Computed values

PBE run on BeAlThN3 (beryllium aluminum thorium nitride) (space group No. 63) finished: density = 8.09 g/cm³, energy above competing phases = 156 meV/atom, cohesive energy = 6.09 eV/atom
r2SCAN run on RbMn3O6 (space group P2/m) finished: density = 4.38 g/cm³, energy above competing phases = 74 meV/atom, cohesive energy = 4.75 eV/atom